First-principles data

Q: What does rev-vdW-DF2 give for a two-dimensional (2D) nanosheet of hexagonal NbSeTe in P6$_{3}$mc (1-layer slab) (remark: doubtful)?
A: The workfunction is 5.41 eV.

Task: estimate the DFT-PBE result for the (100) surface of TaMoGe2Si2 in C2/m (8.1 Å film).
Answer: workfunction 4.10 eV

Task: estimate the WC result for the tetragonal Co$_{2}$NiSi$_{6}$(100) surface in I4/mmm (3.8 Å thick).
Answer: workfunction 4.66 eV

Q: What does DFT-PBE give for the orthorhombic zirconium cobalt trihydride(100) surface in Cmcm (3.5 Å thick)?
A: The workfunction is 3.59 eV.

Task: estimate the vdW-DF result for the orthorhombic WMo(010) surface in Cmmm (6.7 Å thick).
Answer: workfunction 4.49 eV

Task: estimate the DFT (LDA) result for the (110) surface of Se in Pbam (7.2 Å film).
Answer: workfunction 5.11 eV
In the lab, Se (phase not stated) shows a work function of 5.9 eV (clean surface in vacuum).

Q: What does AM05 give for the (11-20) surface of AlTaCSi in R3m (9.1 Å film)?
A: The workfunction is 3.83 eV.

Task: estimate the DFT-PBE result for the delta-titanium(III) nitride(001) surface (12.6 Å thick).
Answer: workfunction 2.86 eV
In the lab, TiN (Fm-3m) shows a work function of 3.75 eV.

Task: estimate the vdW-DF-C09 result for the orthorhombic TaW$_{3}$(010) surface in Cmmm (4.5 Å thick).
Answer: workfunction 4.52 eV

Task: estimate the r²SCAN+D3(BJ) result for the body-centered tetragonal indium metal(001) surface (6.7 Å thick) (remark: doubtful).
Answer: workfunction 4.28 eV
Measurements on In (I4/mmm) find a work function of 4.09 eV (polycrystal, photoelectric effect).

Q: What does DFT (LDA) give for the (010) surface of Hf2CN in Pmmn (6.8 Å film)?
A: The workfunction is 3.02 eV.

Task: estimate the DFT (LDA) result for Si substituting for P in a sheet of Fe2PCl (25% Si) (remark: doubtful).
Answer: workfunction 5.37 eV

Task: estimate the DFT-PBE result for the cubic W$_{4}$GaS$_{8}$(001) surface in F-43m (4.9 Å thick).
Answer: workfunction 4.38 eV

Task: estimate the DFT-PBE result for the trigonal Ta$_{2}$NbC$_{3}$(10-10) surface in P-3m1 (8.2 Å thick).
Answer: workfunction 4.23 eV

Task: estimate the RPBE result for the zinc-blende boron antimonide(110) surface (5.6 Å thick).
Answer: workfunction 5.04 eV

Q: What does DFT-r2SCAN give for the monoclinic Mo$_{3}$Ag$_{2}$(100) surface in C2/m (6.8 Å thick)?
A: The workfunction is 4.41 eV.

Task: estimate the DFT-r2SCAN result for the cubic IrCoAl$_{2}$(110) surface in Fm-3m (16.5 Å thick).
Answer: workfunction 4.97 eV

Q: What does DFT-PBE give for the orthorhombic Ta$_{3}$CN$_{2}$(010) surface in Amm2 (4.6 Å thick)?
A: The workfunction is 4.31 eV.

Q: What does DFT-PBE give for a (001) slab of nickel monogermanide (approximately 9 Å thick, with Al on the outermost Ge sites)?
A: The workfunction is 4.01 eV.

Task: estimate the RPBE result for the δ-titanium(II) hydride(110) surface (9.3 Å thick).
Answer: workfunction 2.51 eV

Task: estimate the DFT-r2SCAN result for a (100) slab of Fe$_{2}$Co$_{4}$Ni (around 10 Å in thickness, indices relative to the ordered structure's axes, outermost Co exchanged for Pt).
Answer: workfunction 5.08 eV

Q: What does DFT-PBEsol give for the (100) surface of WMoN2 in Imm2 (8.5 Å film)?
A: The workfunction is 4.49 eV.

Q: What does DFT-PBE give for the (111) surface of L12 PdCu3 in Pm-3m (6.4 Å film)?
A: The workfunction is 4.94 eV.

Task: estimate the revPBE result for a sheet of WSSe in R3m (4 layers) (remark: doubtful).
Answer: workfunction 3.14 eV